Computed values

When intermetallic BaAu (Pnma, No. 62) is calculated with r2SCAN meta-GGA, the EPC constant λ is 0.36, the relative contribution of the three lowest phonon branches to λ is 21 %, the superconducting T_c is 0.00 K, the anisotropic T_c is 0.00 K, the γ (with electron-phonon mass enhancement) is 4.2 mJ/(K² mol of formula units) and the N(E_F) for both spins is 0.66 per eV per atom. We ran r2SCAN meta-GGA on the magnesium boride MgB (R-3m, No. 166) and found that its EPC constant λ is 0.40, its relative contribution of the three lowest phonon branches to λ is 11 %, its superconducting T_c is 0.95 K, its anisotropic T_c is 23 K, its McMillan T_c is 1.2 K and its Allen–Dynes T_c is 1.2 K. We ran r2SCAN meta-GGA on DyAl3 (P63/mmc) and found that its EPC constant λ is 0.23, its relative contribution of the three lowest phonon branches to λ is 11 %, its SC transition temperature with 4f magnetism ignored is 0.00 K, its T_c (anisotropic gap, no 4f moments) is 0.00 K, its γ (with electron-phonon mass enhancement) is 2.7 mJ/(K² mol of formula units) and its N(E_F) for both spins is 0.23 per eV per atom. We ran r2SCAN meta-GGA on the niobium silicide Nb2Si (I4/mcm, No. 140) and found that its EPC constant λ is 0.40, its relative contribution of the three lowest phonon branches to λ is 43 %, its superconducting T_c is 0.32 K, its anisotropic T_c is 0.41 K, its McMillan T_c is 0.37 K and its Allen–Dynes T_c is 0.37 K. We ran PBEsol + SOC on ThAu2 (P6/mmm) and found that its EPC constant λ is 0.37, its relative contribution of the three lowest phonon branches to λ is 43 %, its superconducting T_c is 0.00 K, its anisotropic T_c is 0.00 K, its γ (with electron-phonon mass enhancement) is 5.0 mJ/(K² mol of formula units) and its N(E_F) for both spins is 0.51 per eV per atom. We ran r2SCAN meta-GGA on dimolybdenum nitride (Mo2N) (Pmmn, No. 59) and found that its EPC constant λ is 0.44, its relative contribution of the three lowest phonon branches to λ is 27 %, its superconducting T_c is 0.92 K, its anisotropic T_c is 0.87 K, its McMillan T_c is 1.1 K and its Allen–Dynes T_c is 1.1 K. Experimentally, Mo2N (γ, Fm-3m) has a superconducting temperature of 5 K. When the scandium palladium antimonide ScPd6Sb (P4/mmm, No. 123) is calculated with r2SCAN meta-GGA, the EPC constant λ is 0.35, the relative contribution of the three lowest phonon branches to λ is 41 %, the superconducting T_c is 0.00 K, the anisotropic T_c is 0.00 K, the γ (with electron-phonon mass enhancement) is 8.0 mJ/(K² mol of formula units) and the N(E_F) for both spins is 0.31 per eV per atom. When intermetallic PtAg3 (Pm-3m, No. 221) is calculated with PBEsol + SOC, the EPC constant λ is 0.13, the relative contribution of the three lowest phonon branches to λ is 41 %, the superconducting T_c is 0.00 K, the anisotropic T_c is 0.00 K, the γ (with electron-phonon mass enhancement) is 4.1 mJ/(K² mol of formula units) and the N(E_F) for both spins is 0.38 per eV per atom. We ran r2SCAN meta-GGA on the strontium palladium germanide Sr3Pd4Ge4 (Immm, No. 71) and found that its EPC constant λ is 0.49, its relative contribution of the three lowest phonon branches to λ is 32 %, its superconducting T_c is 0.65 K, its anisotropic T_c is 1.1 K, its McMillan T_c is 0.76 K and its Allen–Dynes T_c is 0.78 K. When the yttrium palladium germanide YPd2Ge2 (I4/mmm, No. 139) is calculated with r2SCAN meta-GGA, the EPC constant λ is 0.51, the relative contribution of the three lowest phonon branches to λ is 44 %, the superconducting T_c is 0.95 K, the anisotropic T_c is 1.0 K, the McMillan T_c is 1.1 K and the Allen–Dynes T_c is 1.1 K. When Sc5Bi4Te (I4/m) is calculated with PBEsol + SOC, the EPC constant λ is 0.19, the relative contribution of the three lowest phonon branches to λ is 12 %, the superconducting T_c is 0.00 K, the anisotropic T_c is 0.00 K, the γ (with electron-phonon mass enhancement) is 9.5 mJ/(K² mol of formula units) and the N(E_F) for both spins is 0.34 per eV per atom. When LaPdTl (P-62m) is calculated with r2SCAN meta-GGA, the EPC constant λ is 0.64, the relative contribution of the three lowest phonon branches to λ is 24 %, the superconducting T_c is 1.8 K, the anisotropic T_c is 1.9 K, the McMillan T_c is 2.0 K and the Allen–Dynes T_c is 2.1 K. We ran r2SCAN meta-GGA on Mg2Pd2Ga3 (C2/m) and found that its EPC constant λ is 0.40, its relative contribution of the three lowest phonon branches to λ is 33 %, its superconducting T_c is 0.25 K, its anisotropic T_c is 0.26 K, its McMillan T_c is 0.29 K and its Allen–Dynes T_c is 0.29 K. When the praseodymium ruthenium germanide PrRu2Ge2 (I4/mmm, No. 139) is calculated with r2SCAN meta-GGA, the EPC constant λ is 0.27, the relative contribution of the three lowest phonon branches to λ is 33 %, the SC transition temperature with 4f magnetism ignored is 0.00 K, the T_c (anisotropic gap, no 4f moments) is 0.00 K, the γ (with electron-phonon mass enhancement) is 6.0 mJ/(K² mol of formula units) and the N(E_F) for both spins is 0.40 per eV per atom. We ran r2SCAN meta-GGA on the samarium gold antimonide SmAuSb2 (P4/nmm, No. 129) and found that its EPC constant λ is 0.50, its relative contribution of the three lowest phonon branches to λ is 17 %, its SC transition temperature with 4f magnetism ignored is 0.69 K, its T_c (anisotropic gap, no 4f moments) is 0.87 K, its McMillan superconducting critical temperature in the absence of 4f moments is 0.81 K and its T_c (Allen-Dynes, no 4f moments) is 0.83 K. We ran r2SCAN meta-GGA on the scandium hafnium nitride Sc4HfN4 (R-3m, No. 166) and found that its EPC constant λ is 0.37, its relative contribution of the three lowest phonon branches to λ is 8 %, its superconducting T_c is 0.40 K, its anisotropic T_c is 0.46 K, its McMillan T_c is 0.47 K and its Allen–Dynes T_c is 0.48 K.